Simulation summary

Cd3HgTe4 (space group R3m, no. 160) (under uniaxial strain of +1.5% in the [1-100] direction) was studied in GW (G₀W₀@HSE06), where its calculated Eg (direct) equals 1.004 eV. In experiments on Cd0.75Hg0.25Te (alloy, F-43m), the optical gap is 1.03 eV (film, electrodeposited, annealed at 300 C, optical absorption).